BaAlBr<sub>6</sub> in Fm-3m, P = 1.5 GPa by DFT-LDA => mean density of states in a window of roughly ±0.2 eV centred on E<sub>F</sub> 1.059 states/eV per atom
delafossite PdCoO<sub>2</sub> in R-3m by HSE06 hybrid DFT => mean density of states in a window of roughly ±0.2 eV centred on E<sub>F</sub> 0.075 states/eV per atom